First-principles data

sillenite-type Bi$_{12}$TiO$_{20}$; GW (G0W0@r2SCAN); computed minimum direct band gap 4.13 eV; Z$_{VBM}$ 0.76; renormalisation factor Z at the conduction-band minimum 0.82; computed band gap including spin-orbit coupling 3.42 eV; computed direct gap E$_g$,dir with spin-orbit coupling included 3.74 eV; vs measured: band gap 3.1 eV (sillenite, single crystal)
Na2TlAgF6 (R3); DFT-r2SCAN; E$_{hull}$ 24 meV atom⁻¹; energy of cohesion 3.47 eV atom⁻¹; mass density 5.25 g/cm^3; ΔE$_f$ with SOC -2.219 eV atom⁻¹
hexagonal BaAu$_6$Sb$_4$ (P$\bar{6}$, no. 174); DFT-r2SCAN; reflectance (λ = 450 nm) 57 %; reflectance (λ = 550 nm) 57 %; reflectance (λ = 633 nm) 58 %; reflectance (λ = 650 nm) 58 %
SrNi6Zn6 (Immm); DFT-r2SCAN; Fermi-level density of states 0.50 per eV per atom
triclinic Co(CH$_4$N$_2$S)$_2$(SCN)$_2$ (P$\bar{1}$, no. 2); r2SCAN+rVV10; avg. Bader charge (Co) 1.21 e; avg. Bader charge (C) 0.81 e; avg. Bader charge (N) -1.36 e; avg. Bader charge (H) 0.48 e; avg. Bader charge (S) -0.03 e
monoclinic Na$_3$Li$_3$CoF$_8$ (C2/m, no. 12); r2SCAN+U shifted to the HSE06 gap; direct optical absorption onset E$_{onset}$ at 1 μm⁻¹ 7.08 eV; computed optical absorption onset relative to E$_g$ 2.11 eV; direct optical absorption onset E$_{onset}$ at 10 μm⁻¹ 9.01 eV; absorption coefficient at 589 nm from direct transitions 0.00 per μm; ideal solar cell efficiency for a 0.5 μm thick absorber with direct absorption only 0.0 %
rhombohedral Li$_3$CaCrN$_3$ (R$\bar{3}$, no. 148); DFT-r2SCAN; maximum integrated spin magnetization within an atomic sphere 0.55 μB
tetragonal La$_2$HfN$_2$Se$_2$ (I4/mmm, no. 139); DFT-r2SCAN; electron effective mass m$_n$* (density of states) 1.0 m0; effective density of states for electrons at T = 300 K 2.5e+19 per cm³; CB1–CB2 separation 0.03 eV; effective mass (holes) 0.48 m0; m*$_{DOS}$,h 0.85 m0; valence band effective density of states N$_v$ at 300 K 2e+19 per cm³
Sr3TiTaO7 (Imm2); r2SCAN+U; Sr-4d N(E$_F$) per eV per Sr atom 0.024; Ti-3d N(E$_F$) per eV per Ti atom 0.66; Ta-5d N(E$_F$) per eV per Ta atom 0.38; O-2p N(E$_F$) per eV per O atom 0.023
Sc2Pd2Ga3Ge (Cm); DFT-r2SCAN; minimum gallium–germanium bond distance d$_{min}$ 2.53 angstrom; minimum palladium–gallium bond distance d$_{min}$ 2.54 angstrom; minimum palladium–germanium bond distance d$_{min}$ 2.55 angstrom; minimum scandium–palladium bond distance d$_{min}$ 2.81 angstrom
cubic ScGe$_3$ (Pm$\bar{3}$m, no. 221); DFT-r2SCAN; real part of the dielectric constant at a wavelength of 633 nm -26; ε$_2$ at 633 nm 32
monoclinic Sr$_3$Mg$_2$Ag$_4$ (C2/m, no. 12); DFT-r2SCAN; Ag 4d orbital occupancy per atom 9.9; band center ε_4d − E$_F$ of occupied Ag states -5.09 eV
RbK2AsO4 (I-42m); DFT-HSE06; computed minimum direct band gap 5.26 eV; computed band gap including spin-orbit coupling 5.16 eV
Ba2YInO5 (Cmc21); DFT-r2SCAN; E$_{hull}$ 41 meV atom⁻¹; energy of cohesion 5.58 eV atom⁻¹; mass density 6.19 g/cm^3
Tm5Ir4Si10 (P4/mbm); DFT-r2SCAN; average atomic basin volume of thulium from Bader analysis 14.6 Å3; average atomic basin volume of iridium from Bader analysis 23.9 Å3; average atomic basin volume of silicon from Bader analysis 16.1 Å3
tetragonal Pt$_{12}$Zn$_3$Ga (P4/mmm, no. 123); DFT-r2SCAN; avg. Bader charge (Pt) -0.29 e; avg. Bader charge (Zn) 0.81 e; avg. Bader charge (Ga) 1.01 e